DFT results

formula & symmetry & case & method & remark & result \\
\hline
HfTaW2Si2 & Fmm2 & - & r2SCAN & - & mean density of states in a window of roughly ±0.2 eV centred on EF 0.673 states/eV per atom \\
Mg6Rh2Pd & P-3m1 & (0001) surface, 16.9 Å film & r2SCAN+rVV10 & - & mean density of states in a window of roughly ±0.2 eV centred on EF 0.300 states/eV per atom \\
Au5Ag & P-62m & - & PBEsol & - & mean density of states in a window of roughly ±0.2 eV centred on EF 0.298 states/eV per atom \\
(001) Ti8ZnSb2 surface & C2/m & t_film = 6.4 Å & HSE06 & - & mean density of states in a window of roughly ±0.2 eV centred on EF 1.016 states/eV per atom \\
(101) rutile-type tungsten dioxide surface & - & t_film = 9.4 Å & r2SCAN & - & mean density of states in a window of roughly ±0.2 eV centred on EF 0.149 states/eV per atom \\
Ca2Pd2Bi & - & (100) thin film, film thickness ~8 Å, plane indexed on the ordered lattice, Ba replacing the outermost Ca atoms & r2SCAN & doubtful & mean density of states in a window of roughly ±0.2 eV centred on EF 0.365 states/eV per atom \\
CoNi2 & P-3m1 & - & PBEsol & - & mean density of states in a window of roughly ±0.2 eV centred on EF 1.174 states/eV per atom; ⟨vF⟩ 3.117 10⁵ m/s; spin polarisation near the Fermi level -73.06 %; maximum spin magnetic moment on a single atom 1.713 Bohr magnetons \\
(100) Ca2MgPt2 surface & Immm & t_film = 6.4 Å & PBEsol & - & mean density of states in a window of roughly ±0.2 eV centred on EF 0.489 states/eV per atom \\
(101) ordered Mg0.8Zn0.2In surface & P4/mmm & t_film = 6.3 Å & LDA & doubtful & mean density of states in a window of roughly ±0.2 eV centred on EF 0.341 states/eV per atom \\
Ca3IrIn3Ge2 & P-62m & - & PBEsol & - & mean density of states in a window of roughly ±0.2 eV centred on EF 0.620 states/eV per atom \\
Pt3Pd7 & C2/m & - & MS-PBEl & - & mean density of states in a window of roughly ±0.2 eV centred on EF 1.798 states/eV per atom \\
Nb3Pd & Cmmm & (010) surface, 6.6 Å film & HSE06 & - & mean density of states in a window of roughly ±0.2 eV centred on EF 0.714 states/eV per atom \\
FeRh2In & Fm-3m & (110) surface, 8.7 Å film & r2SCAN & - & mean density of states in a window of roughly ±0.2 eV centred on EF 0.472 states/eV per atom; spin polarisation near the Fermi level -28.89 %; maximum spin magnetic moment on a single atom 3.492 Bohr magnetons \\
(010) Ru3Co2Ni2 surface & Cm & t_film = 5.1 Å & PBEsol & - & mean density of states in a window of roughly ±0.2 eV centred on EF 1.600 states/eV per atom; spin polarisation near the Fermi level -11.78 %; maximum spin magnetic moment on a single atom 1.621 Bohr magnetons \\
(110) Au8Ag surface & I4/mmm & t_film = 12.2 Å & HSE06 & - & mean density of states in a window of roughly ±0.2 eV centred on EF 0.258 states/eV per atom \\
(001) CaLaSe2 surface & I4_1/amd & t_film = 17.8 Å & HSE06 & doubtful: the k-mesh, or the interpolation on it, may be too coarse & mean density of states in a window of roughly ±0.2 eV centred on EF 0.264 states/eV per atom \\
Sc4Ru3Co & I4/mmm & - & r2SCAN & - & mean density of states in a window of roughly ±0.2 eV centred on EF 0.690 states/eV per atom \\
Al4HfZr2C6 & R-3m & (0001) surface, 16.3 Å film & HSE06 & - & mean density of states in a window of roughly ±0.2 eV centred on EF 0.128 states/eV per atom \\
(10-10) SrAu6Si surface & R-3m & t_film = 9.7 Å & HSEsol & doubtful & mean density of states in a window of roughly ±0.2 eV centred on EF 0.280 states/eV per atom \\
MoCu & P4/mmm & - & r2SCAN+SOC & - & mean density of states in a window of roughly ±0.2 eV centred on EF 0.677 states/eV per atom; ⟨vF⟩ 5.799 10⁵ m/s \\
B2 VRu & Pm-3m & - & r2SCAN+SOC & - & mean density of states in a window of roughly ±0.2 eV centred on EF 1.556 states/eV per atom; ⟨vF⟩ 3.160 10⁵ m/s \\
(100) YPtZnAl2 surface & I4mm & t_film = 8.2 Å & HSE06 & - & mean density of states in a window of roughly ±0.2 eV centred on EF 0.484 states/eV per atom \\
Y4SeS2 & R-3m & - & r2SCAN & - & mean density of states in a window of roughly ±0.2 eV centred on EF 0.481 states/eV per atom \\
RuCoCu & - & (10-10) thin film, about 9 Å thick, with platinum in place of the outermost copper & PBEsol & - & mean density of states in a window of roughly ±0.2 eV centred on EF 1.266 states/eV per atom; spin polarisation near the Fermi level -1.56 %; maximum spin magnetic moment on a single atom 1.708 Bohr magnetons \\